Simulation summary

Formula & Case & Theory & Remark & Spring constant for stretching between erbium and each of the 2 closest germanium atoms adjacent to it or to its initial position [eV/Å²] & Longitudinal spring constant between erbium and its 3rd through 4th nearest germanium atoms among the neighbors of its relaxed and initial positions [eV/Å²] \\
\hline
diamond-cubic Ge & substitutional Er dopant, relaxed off-site Er configuration, +1 charge state & r²SCAN & rough, as its electronic state depends on the k-points; sensitive to a small gap between the defect's levels; its structure depends on the supercell's size & 6.5 & 5.2 \\